Computed values

Task: estimate the PET-OMat-S (machine-learned potential) result for the (0 0 1) facet of orthorhombic vanadium nickel germanide (VNiGe) (Pnma) (thickness t = 7.0 Å).
Answer: surface energy 2.08 J m-2

Q: What does r2SCAN+SOC give for the (11-20) surface of TiPd4Al3 (R-3m) (6.5 Å film) (remark: doubtful: it includes the strain energy of another functional's geometry)?
A: The surface energy is 1.41 J m-2.

Task: estimate the SCAN+rVV10 result for the (10-10) facet of hexagonal Ti3Co2Cu3 intermetallic (P-62m) (thickness t = 16.8 Å) (remark: doubtful: it includes the strain energy of another functional's geometry).
Answer: surface energy 2.96 J m-2

Q: What does MS-PBEl give for the (0 0 1) facet of orthorhombic iridium boride (IrB2) (Pmmn) (thickness t = 8.0 Å)?
A: The surface energy is 2.49 J m-2.

Task: estimate the HSE06 hybrid DFT result for the (1 0 0) facet of tetragonal In5PAs4 (I4/mmm) (thickness t = 7.9 Å) (remark: doubtful: it includes the strain energy of another functional's geometry).
Answer: surface energy 0.50 J m-2

Task: estimate the vdW-DF-cx result for the (1 1 0) facet of tetragonal Mg3La4Y intermetallic (P4/mmm) (thickness t = 8.2 Å) (remark: doubtful: it includes the strain energy of another functional's geometry).
Answer: surface energy 1.05 J m-2

Q: What does HSE06 hybrid DFT give for the (1 1 0) facet of tetragonal VNiGa intermetallic (I4mm) (thickness t = 7.5 Å) (remark: doubtful: it includes the strain energy of another functional's geometry)?
A: The surface energy is 1.91 J m-2.

Q: What does HSE06 hybrid DFT give for the (1 0 0) facet of tetragonal barium iridium oxide (Ba2IrO4) (I4/mmm) (thickness t = 4.0 Å) (remark: doubtful: it includes the strain energy of another functional's geometry)?
A: The surface energy is 0.74 J m-2.

Q: What does HSE12s give for the (100) surface of Ba2MgAs2 (Cmc21) (9.1 Å film) (remark: doubtful: it includes the strain energy of another functional's geometry)?
A: The surface energy is 0.78 J m-2.

Q: What does DFT-LDA give for the (1 1 0) facet of tetragonal ZrNbMn2 intermetallic (P4/mmm) (thickness t = 8.7 Å) (remark: doubtful: it includes the strain energy of another functional's geometry)?
A: The surface energy is 2.77 J m-2.

Q: What does GGA-PBEsol give for the (010) surface of KZrSe2F (P21/m) (3.8 Å film)?
A: The surface energy is 0.40 J m-2.

Q: What does N12 give for the (0001) facet of rhombohedral Ti3Mo2 intermetallic (R-3m) (thickness t = 13.7 Å) (remark: doubtful: it includes the strain energy of another functional's geometry)?
A: The surface energy is 2.52 J m-2.

Task: estimate the DFT-LDA result for the (1 0 0) facet of tetragonal lanthanum platinum aluminum silicide (LaPtAlSi2) (I4mm) (thickness t = 13.0 Å) (remark: doubtful: it includes the strain energy of another functional's geometry).
Answer: surface energy 1.25 J m-2

Q: What does PET-OMat-S (machine-learned potential) give for the (0 1 0) facet of orthorhombic MgInBi intermetallic (Pnma) (thickness t = 10.0 Å)?
A: The surface energy is 0.33 J m-2.

Task: estimate the GGA-PBEsol result for the (0 1 0) facet of monoclinic GaIn3PAs3 (Cm) (thickness t = 10.5 Å).
Answer: surface energy 0.58 J m-2

Task: estimate the GGA-PBEsol result for the (1 0 0) facet of tetragonal HfCo2Al5 intermetallic (I4/mmm) (thickness t = 5.9 Å).
Answer: surface energy 2.21 J m-2

Q: What does HSE06 hybrid DFT give for the (100) surface of SrPd2P4 (I4/mmm) (3.4 Å film) (remark: doubtful: it includes the strain energy of another functional's geometry)?
A: The surface energy is 0.73 J m-2.

Task: estimate the GGA-PBEsol result for the (11-20) facet of trigonal cesium potassium cadmium phosphide (CsKCd2P2) (P-3m1) (thickness t = 4.4 Å).
Answer: surface energy 0.39 J m-2

Task: estimate the r2SCAN+D4 result for the (1 1 0) facet of orthorhombic Cu2SiS3 (Cmc21) (thickness t = 5.4 Å).
Answer: surface energy 0.55 J m-2

Task: estimate the HSE06 hybrid DFT result for the (1 0 0) facet of orthorhombic hafnium ruthenium silicide (HfRuSi) (Pnma) (thickness t = 12.7 Å) (remark: doubtful: it includes the strain energy of another functional's geometry).
Answer: surface energy 2.93 J m-2

Task: estimate the HSE06 hybrid DFT result for the (1 0 0) facet of tetragonal CuSr2O2ClBr (I4mm) (thickness t = 9.8 Å) (remark: doubtful: it includes the strain energy of another functional's geometry).
Answer: surface energy 0.87 J m-2

Q: What does r2SCAN+D4 give for the (11-20) facet of trigonal GaB2P2Sb (P3m1) (thickness t = 5.4 Å) (remark: doubtful: it includes the strain energy of another functional's geometry)?
A: The surface energy is 1.10 J m-2.

Q: What does r2SCAN meta-GGA give for the (11-20) facet of rhombohedral SrPtAl2 intermetallic (R-3m) (thickness t = 8.6 Å)?
A: The surface energy is 1.17 J m-2.

Task: estimate the r2SCAN+D4+SOC result for the (1 0 0) facet of tetragonal LaAuZn2In intermetallic (I-4m2) (thickness t = 6.5 Å) (remark: doubtful: it includes the strain energy of another functional's geometry).
Answer: surface energy 1.16 J m-2

Task: estimate the HSE06 hybrid DFT result for the (11-20) facet of trigonal MnKSbI6 (P312) (thickness t = 11.3 Å).
Answer: surface energy 0.10 J m-2

Q: What does HSE12s give for the (11-20) facet of trigonal ZrHfCSb (P-3m1) (thickness t = 6.8 Å) (remark: doubtful: it includes the strain energy of another functional's geometry)?
A: The surface energy is 1.83 J m-2.

Q: What does MACE-MPA-0 (machine-learned potential) give for the (0 1 0) facet of monoclinic lanthanum scandium indium oxide (La2ScInO6) (P21/c) (thickness t = 8.5 Å)?
A: The surface energy is 1.09 J m-2.

Task: estimate the HSE06 hybrid DFT result for the (10-11) facet of rhombohedral Ir2PdSn4 intermetallic (R-3m) (thickness t = 3.6 Å) (remark: doubtful: it includes the strain energy of another functional's geometry).
Answer: surface energy 0.96 J m-2

Task: estimate the r2SCAN meta-GGA result for the (11-20) facet of rhombohedral Sr3Ca5 intermetallic (R-3m) (thickness t = 6.0 Å).
Answer: surface energy 0.51 J m-2

Task: estimate the r2SCAN meta-GGA result for the (0 1 0) facet of monoclinic Ca2Cu2Sn intermetallic (C2/c) (thickness t = 8.4 Å).
Answer: surface energy 0.85 J m-2

Task: estimate the MS-PBEl result for the (1 0 0) facet of tetragonal SrRhSn intermetallic (P4/nmm) (thickness t = 11.2 Å) (remark: doubtful: it includes the strain energy of another functional's geometry).
Answer: surface energy 0.67 J m-2

Q: What does r2SCAN meta-GGA give for the (1 1 0) facet of tetragonal Sc2NiAg intermetallic (P4/mmm) (thickness t = 9.0 Å)?
A: The surface energy is 1.25 J m-2.